Calculated properties

1. InGaZnO4 quenched into the amorphous state at 3 K ps⁻¹, Ga atom (bonded to 5 O; 2.74 Å from the defect) at interstitial H (charge +1; as a hydroxyl; nearest metals In at 2.3 Å, Zn at 2.4 Å, Zn at 2.4 Å, Ga at 2.7 Å and In at 2.8 Å): HSE06 on r2SCAN geometries (remark: such values missed their lab check; a learned potential made the glass; includes a lasting rearrangement of the glass) NQCC C_Q for Ga-71 -7.5 MHz
2. isolated system of one neutral beryllium atom and one neutral scandium atom, lowest electronic state found, positive when Sc carries the partial positive charge: scalar-relativistic r2SCAN electric dipole moment μ(r = 2.2 Å) 1.97 D
3. Hf-doped InGaZnO4 (R3m, 6.25% of Ga sites, 7.7×10²⁰ cm⁻³), periodically doped crystal, Ga and Zn segregated by layer, neutral dopants, cell held at the pristine r2SCAN size and shape, no spin-orbit interaction: LAK on r2SCAN geometries (remark: not checked against measurements) Fermi level relative to the conduction band minimum in the rigid-band model of the undoped host with the same number of electrons 0.971 eV, Fermi-level density of states N(EF) for the same number of electrons in rigid host bands 1.5e+21 per eV per cm³
4. V_O + N near the interface of a-Al2O3 on a-In3GaZn2O8, z = 2.6 Å into amorphous In3GaZn2O8, with z = 0 at interface 1: r²SCAN (remark: one site in one model; a metastable level in HSE06; the glass itself may hold the carrier; includes a wider rearrangement of the stack; the same calculation in HSE06 missed its lab check) (+2/+1) charge transition level above the VBM of amorphous In3GaZn2O8 1.18 eV, (0/-1) charge transition level above the VBM of amorphous In3GaZn2O8 0.78 eV
5. bare Ru(0001) surface, C atom (in C3H9Si; bonded to 3 H and Si, and to Ru of the surface; one of 2 alike) of reacted SiMe3Cl (split into C3H9Si (on Ru) and Cl (on Ru)), adsorption density 0.99 nm⁻²: r2SCAN+rVV10 (remark: other products may be lower) minimum C–H bond length 1.09 Å, longest C-H bond distance 1.12 Å, C–Si bond length 1.92 Å, C–Ru bond length to the surface 2.54 Å, vertical distance above the highest heavy atom of the adsorbate-free surface 2.6 Å
6. reaction 3 MoH2Cp2(g) + SiH3CH3(g) → Mo3Si(s) + 31/5 CpH(g) + 12/5 H2(g): optB88-vdW//rev-vdW-DF2 (remark: this method missed its lab check, putting depositions too far uphill) electronic contribution to the reaction energy 0.26 eV, reaction free energy ΔG(T = 200 °C, pi = 1 bar for each gas) -3.07 eV, reaction free energy ΔG(T = 300 °C, pi = 1 bar for each gas) -3.76 eV, reaction free energy ΔG(T = 400 °C, pi = 1 bar for each gas) -4.44 eV
7. F at the Σ5 (310)[001] symmetric tilt grain boundary in bcc Mo, 1.27 solute atoms per nm²: r²SCAN (remark: this method missed its lab check) segregation energy at the most stable site, relative to the most stable site in bulk Mo (negative = bound) -2.37 eV
8. isolated system of one neutral sodium atom and one neutral aluminum atom, lowest electronic state identified: scalar-relativistic r2SCAN energy difference ΔE between the second-lowest and lowest electronic configurations found at a separation of 1.2 Å 0.73 eV, energy difference ΔE between the second-lowest and lowest electronic configurations found at a separation of 1.3 Å 0.73 eV, energy difference ΔE between the second-lowest and lowest electronic configurations found at a separation of 1.4 Å 0.70 eV, energy difference ΔE between the second-lowest and lowest electronic configurations found at a separation of 1.5 Å 0.64 eV, energy difference ΔE between the second-lowest and lowest electronic configurations found at a separation of 1.6 Å 0.55 eV, energy difference ΔE between the second-lowest and lowest electronic configurations found at a separation of 1.8 Å 0.29 eV
9. gaseous GaCl3(NMe3), name: trichloro(trimethylamine)gallium: ωB97X-D3(BJ) net atomic charge of gallium in the Hirshfeld scheme 0.40 e, Hirshfeld partial charge on each chlorine atom -0.24 e, Hirshfeld charge on the trimethylamine ligand 0.33 e
10. amorphous indium gallium zinc oxide with an atomic ratio of In:Ga:Zn = 4:2:3, O atom (bonded to 2 In and 1 Ga; 3.65 Å from the defect) at interstitial H (charge -1; as a hydroxyl; nearest metals Ga at 2.2 Å, Zn at 2.2 Å, Ga at 2.5 Å, Zn at 2.6 Å and In at 3.1 Å): r²SCAN (remark: not checked against measurements; a learned potential made the glass; metals trap two of the electrons, and in HSE06 such forms are almost never as stable as charge +1; includes a lasting rearrangement of the glass; without the cell's charged background, about 0.2 eV higher per unit of positive charge; with the core hole its sign may differ) O 1s BE shift (initial state only) vs. mean O BE of the defect-free film 0.00 eV, change in the atom's initial-state O 1s binding energy on introducing the defect -0.36 eV
11. short-circuited Ru(0001)/Pca2_1-Hf0.5Zr0.5O2(111)/Ru(0001) heterostructure, 6 cation planes thick, ordered alloy, hcp Ru strained to fit the film, abrupt single-domain model, polarization counted from cubic fluorite, polarized from bottom to top, with one added H atom in the bottom electrode, one per 45 Å², neutral cell: RPBE on r2SCAN+rVV10 geometries (remark: not checked against measurements) formation energy of the added H (relative to H2 at 0 K, uncorrected) 0.47 eV
12. sapphire (Al2O3), point defect Cd_{Al}: r²SCAN (remark: this charge state isn't settled) QTAIM charge of the Cd atom with the defect in the +1 charge state 1.48 e, QTAIM charge of the Cd atom with the defect in the -1 charge state 1.30 e
13. Si(111), with one H on each top Si atom, etch step (*Si)3SiCl + H2O(g) → (*Si)2SiCl(OH) + *SiH (H2O breaking the Si-Si back bond), 1.15 nm² cell: r2SCAN+rVV10 change in outward dipole moment per cell from the initial surface to the transition state 0.19 e Å, charge q on the reacting O at the TS geometry by Hirshfeld partitioning -0.17 e, charge q on the reacting H at the TS geometry by Hirshfeld partitioning 0.04 e, outward dipole moment of the cell with the products adsorbed, relative to the unreacted surface 0.13 e Å
14. GaN, point defect Co_{i}, charge +1, spin 1, about C3v symmetry, nucleus: N with 4 Ga at 1.94 to 2.06 Å and 1 Co at 2.13 Å, 2.13 Å from the atom with the most spin, mean of 3 alike: PBEsol on HSE06 geometries isotropic hyperfine parameter A_iso of ¹⁴N 6.90 MHz, ¹⁴N dipolar HFCC A_dip (A∥ = A_iso + 2A_dip) 1.15 MHz, e²Qq/h (¹⁴N) 0.78 MHz, Voronoi spin population of the atom 0.028 electrons
15. the reaction Ru(PF3)3* → Ru(PF3)2* + PF3* on Al-terminated RuAl(100): harmonic transition-state theory on rev-vdW-DF2 (remark: this method missed its lab check on barriers; the barrier may be too low, as DFT didn't follow the whole path) log10 k_fwd (s⁻¹) at 200 °C 0.8, log10 k_fwd (s⁻¹) at 300 °C 3.0, log10 k_fwd (s⁻¹) at 400 °C 4.6
16. monoclinic HfO2(010) between TiN(001) electrodes with 3.7 more O per nm², N atom (bonded to 1 H at 1.04 Å and 3 Ti at 2.15 to 2.29 Å; bonded to the added H; 2.1 Å into the electrode from the electrode's outer plane) at interstitial H (2.7 Å into the electrode from the electrode's outer plane) in a stack: PBEsol ΔSCF on r2SCAN geometries (remark: atoms' shifts narrowly missed their lab check; one small model of the interface) XPS binding energy of N 1s with respect to the Fermi level, calibrated to a single experimental line 397.85 eV, N 1s binding energy shift with respect to the average peak position within the electrode without the defect 0.47 eV, N 1s binding energy shift due to initial-state effects, relative to the line averaged over the electrode interior before the defect is introduced 0.16 eV, final-state shift ΔE_final(N 1s) from the defect-free electrode-interior average 0.31 eV